TlLaBr4 (space group #166) was studied in r2SCAN, where its mass density equals 5.14 g/cm3, its formation energy with respect to competing phases equals 61 meV per atom and its cohesive energy equals 3.71 eV/atom.
(NH4)2HAsO4 (space group P21/c) was studied in r²SCAN+rVV10, where its mass density equals 2.09 g/cm3, its formation energy with respect to competing phases equals 8 meV per atom and its cohesive energy equals 3.67 eV/atom. When (NH4)2HAsO4 (P21/c) is measured, the density is 1.99 g/cm³ (298 K).